Ni4GeSi3 [Pm], +0.75% uniaxial strain along [001] / r²SCAN+rVV10 / density of states within about 0.2 eV of the Fermi level 0.258 states/eV per atom
SnTiC2 [R-3m], at 6 GPa / DFT (PBE) / density of states within about 0.2 eV of the Fermi level 0.215 states/eV per atom / mean Fermi velocity 5.260 10⁵ m/s